Calculated properties

Formula & Space group & Case & Functional & Remark & Result & measured \\
\hline
Na2YAgI5Br & P1, No. 1 & - & MACE-MPA-0 (machine-learned potential) & doubtful: the cell and its end members may not have kept one structure & mixing energy relative to Na2YAgI6 and Na2YAgBr6 in the R3 structure -8.203 meV atom⁻¹ & - \\
WRuRhPt & Pmmm, No. 47 & - & PBEsol & - & bulk elastic modulus 331 GPa & - \\
C2Cl4S2 & P2_1/c, No. 14 & under 6 GPa & rVV10 & - & mean atomic volume 17.3 Å³/atom & - \\
Zr3P2O3 & Cmcm, No. 63 & - & r2SCAN+D3(BJ)-ATM & - & calculated E_g^dir 0.804 eV & - \\
Mg4IrRhSn2 & P-6m2, No. 187 & - & optB88-vdW & - & density of states N(E) averaged over approximately E_F ± 0.2 eV 0.392 states/eV per atom & - \\
Cs2PdTe2 & Immm & - & PBEsol & doubtful & mean clamped-ion dielectric constant 7.500; direction-averaged n(0) 2.739 & - \\
ordered Cd0.5Hg0.5Se & P3m1, No. 156 & - & r2SCAN+D3(BJ) & doubtful: it includes the strain energy of another functional's geometry & E_f -0.49 eV/atom & - \\
B3GaN4 & P3m1, No. 156 & - & SevenNet-0 (machine-learned potential) & - & mean atomic volume 7.2 Å³/atom & - \\
SrCu2SiS4 & I-42m, No. 121 & biaxial ε_∥ = +1.2%, (001) plane & PBEsol & - & mean atomic volume 19.2 Å³/atom & - \\
NaRhS2 & P-3m1, No. 164 & - & PBEsol & - & mean atomic volume 17.5 Å³/atom & - \\
SrCoSi & P4/nmm, No. 129 & - & HSE06 & - & E_f -0.30 eV/atom & - \\
CrB-type NbB & - & - & r2SCAN+SOC & - & density of states N(E) averaged over approximately E_F ± 0.2 eV 0.226 states/eV per atom; mean Fermi velocity ⟨v_F⟩ 6.117 10⁵ m/s & - \\
Sr2GeSe4 & P2_1/m, No. 11 & - & r²SCAN & - & mean separation ⟨d⟩ between strontium and its 11 closest neighbors 3.487 Å & - \\
Hf2TiC2 & R-3m & - & PET-OMAD-S (machine-learned potential) & - & second-order elastic constant C44 44.18 GPa; polycrystalline Poisson's ratio ν (Hill average) 0.285; longitudinal sound speed in the polycrystalline material 5.055 km s⁻¹; isotropic aggregate V_S 2.773 km s⁻¹; Debye temperature from elastic constants 385.1 K & - \\
2H delafossite YCuO2 & - & biaxial ε_∥ = +0.8%, (10-10) plane & LAK & - & calculated energy band gap 3.03 eV & unstrained YCuO2 (phase not stated): optical gap = 3.5 eV \\
ordered PbSe0.5Te0.5 & Pmm2, No. 25 & uniaxial strain ε = +0.8% along [010] & HISS & - & lowest zone-center optical phonon frequency (negative if imaginary) -52.84 cm⁻¹ & - \\